Simulation summary

β-Si3N4(0001) with OH and NH coverages of 6.0 and 6.0 nm⁻², recoil ejection of Si(OH) from the surface, single 22.09 eV recoil event, entire Si(OH) fragment knocked perpendicularly away from the surface, initially held by 3 Si–N bonds with its Si atom 1.31 Å lower than the highest atom, lateral cell area 1.50 nm², 0 K by r2SCAN molecular dynamics => net spin moment inside the atomic spheres of the Si(OH) at 59.42 fs 0.01 Bohr magnetons, net spin moment inside the atomic spheres of the Si(OH) at 72.65 fs 0.02 Bohr magnetons, net spin moment inside the atomic spheres of the Si(OH) at 87.98 fs 0.16 Bohr magnetons
Si(100)-(2×1), with one OH and one H on each dimer, and every OH on the same side of the row, recoil ejection of Si(OH) from the surface, COM kick to Si(OH) along the outward normal, E_recoil = 8.674 eV, 3 Si-Si bonds to slab, group's Si at depth 2.04 Å from topmost atom, A_cell = 1.18 nm², T = 0 K, one run by r2SCAN molecular dynamics => net spin moment inside the atomic spheres of the Si(OH) at 101.46 fs 0.16 Bohr magnetons, net spin moment inside the atomic spheres of the Si(OH) at 127.64 fs 0.20 Bohr magnetons